Compound; Space group; System; Theory; Remark; Result
Zn4SiGe3As8; C2; -; SevenNet-l3i5 (machine-learned potential); -; atomic volume 23 Å3/atom
FeGaIr2PdTi2Zn; I2_12_12_1; -; v2-sregTM; -; "N(E) within ~0.4 eV of EF 0.341 states/eV per atom; spin polarisation in the vicinity of the Fermi level 13.86 %; maximum spin magnetic moment on a single atom 0.702 μ_B"
VCuAl; P4/nmm; -; r2SCAN; -; E_form -0.2 eV per atom
Bi2FeAlO6; R-3; neutral Fe-on-Bi antisite, 40-atom cell; r2SCAN; not the ground state; "net spin magnetic moment per cell 25 μ_B; maximum spin magnetic moment on a single atom 4.046 μ_B"
CrMgO7P2; C2; As_P center, 12.5% As substitution; GAM; -; "net spin magnetic moment per cell 16 μ_B; maximum spin magnetic moment on a single atom 3.779 μ_B"
GeLaPRu2; I4mm; -; PBEsol; -; K0 139 GPa
O3VZn (010); Cmcm; 10.2 Å thick; HSE06; -; E_surf 0.7 J/m2
AsCo2Sc5; Fmmm; Pb_As center, 1 out of 4; PBEsol; -; energy of substitution 1.8 eV
Pd2AuBi; -; (110) film, about 9 Å thick; r2SCAN; -; WF 4.6 eV
PoZr (10-10); P6_3/mmc; 16.3 Å thick; r2SCAN; -; "mean distance to the closest neighbouring atom 2.963 angstrom; distance between the top and bottom atomic planes of the slab 15.88 angstrom; separation of the closest pair of atoms 2.840 angstrom"
Al3Ca3IrSi2; -; slab cut parallel to the (10-10) plane, around 12 Å in thickness, indices relative to the ordered structure's axes, outermost Ca exchanged for Ba; LDA; -; WF 2.4 eV
PtY3; Pnma; -; MACE-MPA-0 (machine-learned potential); -; atomic volume 28 Å3/atom